Calculated properties

optB88-vdW//rev-vdW-DF2 gives the reaction ScCpCl* → Sc(Cp)* + Cl* on Al/Sc-terminated Al3Sc(111) (remark: this method puts whole depositions too far uphill) a ΔE of reaction with adsorbates at infinite separation of 0.76 eV.

r²SCAN+rVV10//rev-vdW-DF2 gives the reaction SiI2N(C(CH3)(NCH3))(CH3)* → SiIN(C(CH3)(NCH3))(CH3)* + I* on Ru/Si-terminated CsCl-type RuSi(110) (remark: not checked against measurements) a ΔE of reaction with adsorbates at infinite separation of -0.42 eV.

optB88-vdW//rev-vdW-DF2 predicts that the reaction Si3H8* → SiH3SiH2* + SiH3* on Si-terminated tetragonal MoSi2(112) (remark: not checked against measurements) has a ΔE of reaction with adsorbates at infinite separation of -1.29 eV.

optB88-vdW//rev-vdW-DF2 predicts that the reaction Ir(C2H4)2(acac)* + O* → Ir(C2H4)2* + CH3C(O)2CHC(CH3)O* on Ir(111) (acac: acetylacetonate) (remark: this method puts whole depositions too far uphill) has a ΔE of reaction with adsorbates at infinite separation of -0.28 eV.